Simulation summary

scalar-relativistic MP2 gives an isolated pair of neutral H and Co atoms (lowest electronic state found, classical scattering by the repulsive part of the potential, by centre-of-mass energy) (remark: not checked against measurements; less sure, as one determinant describes the pair poorly) a momentum transfer cross-section σmt at a collision energy of 100 eV of 0.724 Å², a momentum transfer cross-section σmt at a collision energy of 300 eV of 0.344 Å², a momentum transfer cross-section σmt at a collision energy of 1000 eV of 0.122 Å² and a momentum transfer cross-section σmt at a collision energy of 3000 eV of 0.0357 Å².
r2SCAN+SOC gives B19 AuCd (space group Pmma) (remark: not checked against measurements) a specific Sharvin conductance, (111) plane of 0.785 ×10¹⁵ S/m² and an orientation-averaged ballistic conductance per unit area of 0.794 ×10¹⁵ S/m².
transition-state theory on rev-vdW-DF2//r2SCAN+rVV10 predicts that MoCl5 adsorbed on a full inhibitor layer of p-toluidine (bound by toluidine → C7H8N* + ½ H2; 2.0 per nm²), less one molecule per cell, on pristine W(110) (surface cell area 1.48 nm², p = 10 Pa) (remark: not checked against measurements; with estimated vibrations) has a log10 of the equilibrium fractional coverage by the intact molecule at 400 °C, ignoring reactions of 0.0.
r2SCAN+rVV10 predicts that the reaction HI(g) → I(surface) + 1/2 H2(g) on initially clean Cu(100) after adsorption of 7.9 I atoms per nm² (periodic surface cell, 1.01 nm² in area) (remark: this method missed its lab check; a rebuilt layer, which a real surface needn't reach) has an integral reaction energy at this coverage, averaged from zero coverage of -1.67 eV.